Relaxed structures from a DFT study of interstitial Au in Ge4Se3S (P-1)

They can include metastable forms and reference structures, such as a clean host or a free molecule. Learned potentials proposed many of the starting structures, and made any amorphous part.

A periodic cell (AuGe32S8Se24, charge +1), relaxed in r2SCAN+rVV10 with forces of up to 0.32 eV/Å left:
65
Lattice="-11.7588 0.0165 -0.0215 3.5389 -2.9523 -10.8487 -3.7098 -11.5476 0.0072" pbc="T T T"
Au -9.427 -12.866 -10.343
Ge -11.832 -13.296 -9.489
Ge -1.088 -7.684 -9.535
Ge -6.989 -7.646 -9.537
Ge -5.767 -13.484 -9.416
Ge -3.482 -10.607 -9.425
Ge -4.48 -4.939 -9.366
Ge 1.375 -4.783 -9.443
Ge -9.452 -10.486 -9.337
Se -2.558 -13.788 -9.21
Se -6.007 -10.959 -9.223
Se -3.595 -8.07 -9.245
Se -9.502 -7.955 -9.2
Se -7.013 -5.123 -9.216
Se -1.149 -5.136 -9.242
Se -0.21 -10.801 -9.108
Se -4.428 -2.491 -8.705
S -9.969 -5.072 -7.07
S -8.906 -10.857 -6.978
S -3.069 -10.928 -7.032
Se -6.524 -8.008 -7.044
Se -0.704 -7.923 -7.004
S -4.008 -5.286 -7.021
Se -7.662 -2.179 -6.994
Se -1.654 -2.258 -6.941
Ge -2.889 -13.342 -6.684
Ge -6.489 -10.536 -6.736
Ge -3.985 -7.678 -6.736
Ge -9.944 -7.478 -6.692
Ge -1.621 -4.833 -6.737
Ge -7.578 -4.725 -6.721
Ge -0.722 -10.457 -6.63
Ge -8.962 -13.191 -6.228
Ge -10.099 -9.745 -4.377
Ge -8.971 -1.259 -4.377
Ge -7.887 -6.926 -4.19
Ge 0.429 -3.948 -4.154
Ge -4.526 -9.705 -4.124
Ge -2.097 -6.787 -4.128
Ge -5.419 -3.943 -4.115
Ge -3.144 -1.146 -4.09
S -2.086 -9.264 -3.978
Se -10.189 -12.267 -3.864
S -7.749 -9.35 -3.854
Se -11.324 -6.456 -3.882
S -8.917 -3.638 -3.886
Se -4.365 -12.238 -3.832
Se -5.391 -6.477 -3.837
S -3.052 -3.553 -3.757
Ge -13.159 -9.774 -1.873
Se -10.72 -9.357 -1.907
Se -9.412 -0.7 -1.888
Se -8.375 -6.447 -1.685
Se -11.832 -3.538 -1.667
Se -4.888 -9.326 -1.607
Se -2.479 -6.461 -1.607
Se -5.979 -3.564 -1.648
Se -3.563 -0.666 -1.606
Ge -8.515 -3.908 -1.496
Ge -7.418 -9.662 -1.442
Ge -10.868 -6.846 -1.393
Ge -2.586 -3.921 -1.385
Ge -0.146 -1.028 -1.352
Ge -4.991 -6.791 -1.322
Ge -6.049 -1.049 -1.285

A periodic cell (AuGe32S8Se24, charge +3), relaxed in HSE06:
65
Lattice="-11.7588 0.0165 -0.0215 3.5389 -2.9523 -10.8487 -3.7098 -11.5476 0.0072" pbc="T T T"
Ge -0.234 -13.113 -10.057
Ge -3.564 -10.4 -9.601
Ge -6.944 -7.639 -9.552
Ge -5.891 -13.341 -9.47
Ge -1.088 -7.596 -9.507
Ge -9.313 -10.53 -9.435
Ge -4.422 -4.756 -9.358
Se -6.955 -5.088 -9.277
Ge 1.383 -4.764 -9.316
Se -8.383 -13.769 -9.173
Se -6.046 -10.829 -9.218
Se -0.111 -10.767 -9.22
Se -9.441 -7.995 -9.233
Se -3.617 -7.894 -9.24
Se -1.13 -5.071 -9.141
Se -2.504 -13.748 -8.994
S -3.113 -10.661 -7.181
S -8.906 -10.883 -7.055
Se -7.478 -2.342 -7.066
Se -0.664 -7.951 -6.992
Se -6.557 -7.919 -7.035
S -9.859 -5.182 -7.026
S -4.028 -5.088 -6.99
Se -1.768 -2.111 -6.898
Ge -3.17 -12.909 -6.803
Ge -7.449 -4.945 -6.778
Ge -8.704 -13.285 -6.705
Ge -6.54 -10.456 -6.716
Ge -0.689 -10.452 -6.748
Ge -9.869 -7.597 -6.734
Ge -4.033 -7.509 -6.718
Ge -1.645 -4.746 -6.655
Ge -8.187 -1.955 -4.823
Au -2.352 -12.669 -4.462
Ge -11.126 -4.071 -4.163
Ge -10.292 -9.708 -4.135
Ge -7.918 -6.962 -4.097
Ge -2.086 -6.811 -4.069
Ge -5.372 -4.016 -4.08
Ge -3.265 -1.192 -4.124
Ge -4.507 -9.518 -3.977
Se -10.045 -12.339 -3.85
S -2.126 -9.224 -3.772
Se -11.278 -6.554 -3.794
Se -5.387 -6.547 -3.752
S -8.626 -3.979 -3.845
S -7.921 -9.379 -3.74
S -3.02 -3.564 -3.748
Se -4.571 -12.039 -3.51
Se -9.574 -0.692 -2.113
Se -11.743 -3.626 -1.686
Se -10.857 -9.425 -1.646
Se -8.346 -6.531 -1.571
Se -2.479 -6.419 -1.572
Se -5.857 -3.647 -1.58
Se -3.635 -0.679 -1.586
Ge -13.366 -9.747 -1.53
Ge -7.6 -9.707 -1.357
Se -5.035 -9.242 -1.444
Ge -2.524 -3.896 -1.37
Ge -10.865 -6.874 -1.265
Ge -8.36 -3.998 -1.348
Ge -6.097 -1.157 -1.253
Ge -4.994 -6.675 -1.221
Ge -0.091 -1.197 -1.084

A periodic cell (AuGe32S8Se24, charge +2, net moment 1 μB), relaxed in HSE06 with forces of up to 0.13 eV/Å left:
65
Lattice="-11.7588 0.0165 -0.0215 3.5389 -2.9523 -10.8487 -3.7098 -11.5476 0.0072" pbc="T T T"
Ge -11.819 -13.453 -9.656
Ge -5.865 -13.5 -9.585
Ge -6.924 -7.751 -9.625
Ge -1.008 -7.683 -9.567
Ge 1.265 -4.762 -9.621
Ge -9.27 -10.682 -9.469
Ge -3.396 -10.657 -9.454
Ge -4.481 -4.846 -9.52
Se -7.042 -5.194 -9.375
Se -8.365 -13.885 -9.266
Se -5.927 -10.973 -9.288
Se -9.394 -8.135 -9.258
Se -3.489 -8.111 -9.305
Se -1.201 -5.16 -9.285
Se -2.545 -13.81 -9.243
Se -0.057 -10.962 -9.239
Se -6.397 -8.126 -7.161
S -4.031 -5.261 -7.169
S -10.02 -5.181 -7.235
S -8.83 -11.055 -7.108
S -3.01 -10.934 -7.084
Se -0.606 -8.007 -7.057
Ge -7.789 -4.665 -7.123
Se -7.645 -2.252 -7.128
Se -1.775 -2.247 -7.078
Ge -3.907 -7.671 -6.857
Ge -6.438 -10.669 -6.802
Ge -9.865 -7.604 -6.823
Ge -1.672 -4.794 -6.781
Ge -5.057 -1.912 -6.782
Ge -2.975 -13.35 -6.712
Ge -0.64 -10.54 -6.733
Au -6.646 -5.856 -5.362
Ge -11.242 -3.991 -4.151
Ge -3.082 -1.185 -4.177
Ge -10.399 -9.826 -4.121
Ge -4.446 -9.738 -4.128
Ge -2.219 -6.955 -4.148
Ge -9.035 -1.146 -4.138
Ge -8.495 -6.993 -4.003
Ge -5.216 -3.992 -4.026
Se -4.312 -12.297 -3.889
Se -10.239 -12.334 -3.842
S -8.064 -9.3 -3.795
S -2.088 -9.337 -3.823
Se -11.08 -6.557 -3.847
S -2.89 -3.565 -3.791
S -8.921 -3.52 -3.777
Se -4.942 -6.524 -3.644
Se -11.786 -3.612 -1.682
Se -3.586 -0.659 -1.696
Se -9.486 -0.644 -1.672
Se -10.855 -9.405 -1.642
Se -4.929 -9.446 -1.618
Se -8.277 -6.459 -1.587
Se -2.313 -6.522 -1.594
Se -5.92 -3.615 -1.637
Ge -13.382 -9.664 -1.463
Ge -7.475 -9.688 -1.411
Ge -2.515 -3.977 -1.41
Ge -8.45 -3.909 -1.434
Ge -6.061 -1.082 -1.357
Ge -0.204 -1.09 -1.402
Ge -10.817 -6.882 -1.298
Ge -4.792 -6.98 -1.02

A periodic cell (AuGe32S8Se24, charge +1), relaxed in HSE06 with forces of up to 0.14 eV/Å left:
65
Lattice="-11.7588 0.0165 -0.0215 3.5389 -2.9523 -10.8487 -3.7098 -11.5476 0.0072" pbc="T T T"
Ge -11.817 -13.424 -9.656
Ge -5.869 -13.515 -9.586
Ge -6.925 -7.753 -9.618
Ge -1.026 -7.688 -9.591
Ge 1.274 -4.76 -9.635
Ge -3.409 -10.652 -9.464
Ge -9.286 -10.649 -9.475
Ge -4.471 -4.846 -9.505
Se -7.033 -5.188 -9.391
Se -8.366 -13.882 -9.271
Se -2.542 -13.803 -9.252
Se -5.937 -10.994 -9.296
Se -0.071 -10.934 -9.25
Se -9.406 -8.111 -9.255
Se -3.505 -8.109 -9.287
Se -1.19 -5.162 -9.302
S -10.021 -5.156 -7.254
Se -6.41 -8.144 -7.158
S -4.003 -5.244 -7.154
S -8.838 -11.02 -7.116
S -3.011 -10.942 -7.09
Se -0.628 -8.011 -7.075
Ge -7.771 -4.656 -7.124
Se -1.763 -2.258 -7.074
Se -7.647 -2.229 -7.14
Ge -6.443 -10.672 -6.813
Ge -3.915 -7.659 -6.829
Ge -9.893 -7.573 -6.811
Ge -1.648 -4.804 -6.798
Ge -5.068 -1.878 -6.782
Ge -2.966 -13.355 -6.724
Ge -0.639 -10.545 -6.749
Au -6.696 -5.918 -5.384
Ge -3.051 -1.212 -4.155
Ge -10.38 -9.848 -4.119
Ge -4.443 -9.729 -4.112
Ge -2.184 -6.938 -4.12
Ge -11.267 -3.986 -4.13
Ge -5.211 -3.961 -4.062
Ge -9.026 -1.166 -4.141
Ge -8.511 -7.03 -3.994
Se -4.29 -12.288 -3.873
Se -10.229 -12.353 -3.846
S -8.047 -9.359 -3.76
S -2.084 -9.33 -3.814
Se -11.166 -6.546 -3.847
S -2.837 -3.574 -3.758
S -8.922 -3.543 -3.794
Se -4.95 -6.507 -3.684
Se -11.752 -3.605 -1.651
Se -3.568 -0.694 -1.672
Se -9.459 -0.649 -1.671
Se -10.856 -9.396 -1.642
Se -4.94 -9.431 -1.613
Se -8.294 -6.468 -1.557
Se -2.338 -6.519 -1.574
Se -5.909 -3.632 -1.622
Ge -13.374 -9.669 -1.461
Ge -7.481 -9.723 -1.404
Ge -2.49 -3.97 -1.396
Ge -8.443 -3.917 -1.445
Ge -6.049 -1.114 -1.354
Ge -0.175 -1.086 -1.383
Ge -10.83 -6.868 -1.305
Ge -4.841 -6.938 -1.108

A periodic cell (AuGe32S8Se24, charge +3), relaxed in DD-RSH-CAM:
65
Lattice="-11.7588 0.0165 -0.0215 3.5389 -2.9523 -10.8487 -3.7098 -11.5476 0.0072" pbc="T T T"
Ge -0.227 -13.12 -10.078
Ge -3.563 -10.4 -9.61
Ge -6.946 -7.64 -9.565
Ge -5.894 -13.344 -9.481
Ge -1.09 -7.597 -9.518
Ge -9.311 -10.535 -9.438
Ge -4.417 -4.759 -9.36
Se -6.956 -5.088 -9.281
Ge 1.386 -4.771 -9.326
Se -8.39 -13.77 -9.177
Se -6.047 -10.83 -9.218
Se -0.109 -10.773 -9.215
Se -9.444 -7.995 -9.233
Se -3.621 -7.891 -9.239
Se -1.131 -5.071 -9.14
Se -2.502 -13.755 -9.012
S -3.113 -10.662 -7.182
S -8.908 -10.883 -7.05
Se -7.482 -2.341 -7.077
Se -6.561 -7.916 -7.038
Se -0.666 -7.948 -6.992
S -9.857 -5.179 -7.026
S -4.029 -5.087 -6.982
Se -1.773 -2.108 -6.899
Ge -3.164 -12.917 -6.81
Ge -7.446 -4.945 -6.772
Ge -8.706 -13.287 -6.7
Ge -6.541 -10.458 -6.706
Ge -0.689 -10.453 -6.738
Ge -9.869 -7.594 -6.724
Ge -4.033 -7.507 -6.706
Ge -1.645 -4.743 -6.644
Ge -8.182 -1.956 -4.823
Au -2.349 -12.664 -4.455
Ge -11.127 -4.076 -4.178
Ge -10.293 -9.708 -4.144
Ge -7.92 -6.964 -4.109
Ge -2.088 -6.817 -4.078
Ge -5.37 -4.015 -4.089
Ge -3.266 -1.187 -4.128
Ge -4.512 -9.519 -3.994
Se -10.038 -12.338 -3.847
S -2.129 -9.229 -3.773
Se -11.277 -6.559 -3.791
Se -5.385 -6.55 -3.753
S -8.628 -3.982 -3.841
S -3.019 -3.563 -3.752
S -7.921 -9.379 -3.746
Se -4.58 -12.036 -3.502
Se -9.564 -0.686 -2.09
Se -11.743 -3.624 -1.691
Se -10.853 -9.426 -1.643
Se -8.342 -6.532 -1.569
Se -2.476 -6.418 -1.572
Se -5.856 -3.646 -1.581
Se -3.636 -0.675 -1.579
Ge -13.365 -9.743 -1.522
Se -5.036 -9.237 -1.453
Ge -7.603 -9.701 -1.352
Ge -2.525 -3.891 -1.365
Ge -8.362 -3.996 -1.336
Ge -10.862 -6.875 -1.249
Ge -4.994 -6.671 -1.21
Ge -6.099 -1.153 -1.236
Ge -0.086 -1.193 -1.07

A periodic cell (AuGe32S8Se24, charge +2, net moment 1 μB), relaxed in DD-RSH-CAM with forces of up to 0.13 eV/Å left:
65
Lattice="-11.7588 0.0165 -0.0215 3.5389 -2.9523 -10.8487 -3.7098 -11.5476 0.0072" pbc="T T T"
Ge -11.819 -13.448 -9.67
Ge -5.866 -13.504 -9.598
Ge -6.926 -7.755 -9.643
Ge -1.008 -7.684 -9.579
Ge 1.262 -4.763 -9.632
Ge -9.267 -10.685 -9.472
Ge -3.392 -10.66 -9.459
Ge -4.48 -4.85 -9.526
Se -7.046 -5.191 -9.39
Se -8.368 -13.886 -9.266
Se -5.927 -10.978 -9.291
Se -9.397 -8.135 -9.256
Se -3.49 -8.112 -9.304
Se -1.206 -5.16 -9.287
Se -2.547 -13.809 -9.24
Se -0.058 -10.956 -9.235
Se -6.396 -8.134 -7.171
S -4.03 -5.264 -7.166
S -10.028 -5.175 -7.239
S -8.829 -11.054 -7.102
S -3.012 -10.931 -7.08
Se -0.61 -8.001 -7.058
Ge -7.794 -4.658 -7.132
Se -7.648 -2.24 -7.134
Se -1.777 -2.244 -7.079
Ge -6.436 -10.672 -6.796
Ge -3.906 -7.674 -6.849
Ge -9.866 -7.598 -6.814
Ge -1.672 -4.795 -6.77
Ge -5.058 -1.911 -6.773
Ge -2.975 -13.348 -6.696
Ge -0.642 -10.536 -6.717
Au -6.644 -5.86 -5.371
Ge -2.23 -6.95 -4.156
Ge -11.246 -3.993 -4.159
Ge -3.08 -1.187 -4.189
Ge -10.395 -9.829 -4.126
Ge -4.446 -9.735 -4.137
Ge -9.036 -1.149 -4.147
Ge -8.506 -6.999 -4.009
Ge -5.209 -3.988 -4.027
Se -4.308 -12.299 -3.889
Se -10.238 -12.339 -3.843
S -8.061 -9.305 -3.793
S -2.086 -9.335 -3.826
Se -11.095 -6.561 -3.841
S -2.881 -3.565 -3.791
S -8.922 -3.524 -3.783
Se -4.941 -6.528 -3.627
Se -11.783 -3.609 -1.68
Se -3.582 -0.661 -1.699
Se -9.483 -0.643 -1.672
Se -10.855 -9.406 -1.64
Se -4.925 -9.446 -1.62
Se -8.273 -6.462 -1.585
Se -2.299 -6.524 -1.588
Se -5.917 -3.615 -1.629
Ge -13.385 -9.659 -1.461
Ge -7.475 -9.687 -1.405
Ge -2.514 -3.978 -1.404
Ge -8.452 -3.908 -1.43
Ge -0.203 -1.086 -1.392
Ge -10.815 -6.88 -1.283
Ge -6.059 -1.081 -1.345
Ge -4.781 -6.977 -1.003

A periodic cell (AuGe32S8Se24, charge +1), relaxed in DD-RSH-CAM with forces of up to 0.17 eV/Å left:
65
Lattice="-11.7588 0.0165 -0.0215 3.5389 -2.9523 -10.8487 -3.7098 -11.5476 0.0072" pbc="T T T"
Ge -11.826 -13.417 -9.675
Ge -5.875 -13.512 -9.595
Ge -6.927 -7.751 -9.637
Ge -1.028 -7.69 -9.606
Ge 1.27 -4.759 -9.649
Ge -3.405 -10.661 -9.476
Ge -9.291 -10.649 -9.476
Ge -4.473 -4.854 -9.511
Se -7.038 -5.187 -9.392
Se -8.373 -13.89 -9.262
Se -2.554 -13.801 -9.251
Se -5.942 -10.989 -9.298
Se -3.509 -8.119 -9.283
Se -1.2 -5.158 -9.301
Se -0.082 -10.927 -9.248
Se -9.407 -8.108 -9.249
S -10.027 -5.145 -7.261
Se -6.415 -8.132 -7.161
S -8.839 -11.007 -7.109
S -3.004 -10.936 -7.092
Se -0.627 -8 -7.076
S -4.008 -5.237 -7.149
Ge -7.771 -4.654 -7.117
Se -1.764 -2.26 -7.073
Se -7.653 -2.218 -7.145
Ge -6.442 -10.665 -6.809
Ge -3.914 -7.653 -6.825
Ge -9.89 -7.56 -6.8
Ge -1.649 -4.812 -6.786
Ge -5.073 -1.866 -6.77
Ge -2.964 -13.35 -6.713
Ge -0.631 -10.542 -6.737
Au -6.714 -5.919 -5.386
Ge -9.024 -1.179 -4.151
Ge -3.049 -1.216 -4.17
Ge -10.384 -9.851 -4.124
Ge -4.447 -9.732 -4.128
Ge -2.193 -6.946 -4.127
Ge -11.261 -3.991 -4.14
Ge -5.209 -3.968 -4.07
Ge -8.519 -7.03 -3.995
Se -4.287 -12.294 -3.871
Se -10.223 -12.362 -3.848
S -8.05 -9.357 -3.759
S -2.09 -9.338 -3.816
Se -11.156 -6.556 -3.843
S -8.913 -3.558 -3.801
S -2.843 -3.578 -3.752
Se -4.942 -6.514 -3.679
Se -11.742 -3.614 -1.652
Se -3.565 -0.692 -1.683
Se -9.456 -0.648 -1.678
Se -10.855 -9.4 -1.638
Se -4.936 -9.43 -1.621
Se -8.28 -6.463 -1.558
Se -2.317 -6.518 -1.572
Se -5.9 -3.64 -1.623
Ge -13.377 -9.666 -1.454
Ge -7.48 -9.72 -1.394
Ge -2.484 -3.969 -1.38
Ge -8.44 -3.908 -1.438
Ge -0.171 -1.091 -1.368
Ge -10.823 -6.872 -1.283
Ge -6.046 -1.119 -1.341
Ge -4.829 -6.934 -1.104
